Calculated properties

r2SCAN with half a core hole run on amorphous oxide with a metal composition of In:Ga:Zn = 2:1:3, O atom (neighbours Zn at 2.00 Å (which has 4 O), In at 2.12 Å (5 O), In at 2.20 Å (4 O), Zn at 2.27 Å (5 O); 2.88 Å from the defect) at an O vacancy (charge 0; the missing O was bonded to 3 In and 1 Zn; nearest metals Zn at 1.9 Å, In at 1.9 Å, In at 2.1 Å, In at 2.3 Å and Ga at 3.3 Å), 1 eV broadening, energy scale calibrated to ZnO's measured peak (remark: not checked against measurements; a learned potential made the glass) finished: O K-edge absorption cross section at the 1st of 5 peaks = 0.60 Mb, O K-edge absorption cross section at the 2nd of 5 peaks = 0.79 Mb, absolute height of the 3rd of 5 oxygen K-edge absorption peaks = 0.99 Mb, cross section at the 4th of 5 maxima in the O K-edge XANES = 1.02 Mb, cross section at the 5th of 5 maxima in the O K-edge XANES = 0.38 Mb
harmonic transition-state theory on RPBE//rev-vdW-DF2 run on reaction W(Cp)* + O* → W(cyclo[CCHCHCHCH])* + OH* on W(110) (remark: an adsorbate's ring lies on the surface, and has nearly left its metal) finished: log10 of the reverse reaction rate per site in s⁻¹ at unit coverages and 300 °C = 12.2
harmonic transition-state theory on optB88-vdW//rev-vdW-DF2 run on on Rh(211), the step BH2OC(CH3)(CHC(CH3)(O))(a) → acac(a) + BH2(a), acac: acetylacetonate (remark: the same calculation in rev-vdW-DF2 missed its lab check on barriers; a lower, chelated state may have been missed) finished: log₁₀ of the forward rate constant kf (s⁻¹) at 200 °C = 3.6, log₁₀ of the forward rate constant kf (s⁻¹) at 300 °C = 5.3, log₁₀ of the forward rate constant kf (s⁻¹) at 400 °C = 6.5
binary-encounter-Bethe (BEB) theory on G0W0 levels//ωB97X-D3(BJ) run on gaseous AlMe2(NMe3), name: dimethyl(trimethylamine)aluminium (remark: not checked against measurements) finished: total electron ionization cross section at 8 eV = 0.786 Å², total electron ionization cross section at 10 eV = 1.54 Å², total electron ionization cross section at 12 eV = 2.53 Å², total electron ionization cross section at 15 eV = 4.82 Å², total electron ionization cross section at 20 eV = 9.67 Å², total electron ionization cross section at 30 eV = 16.5 Å²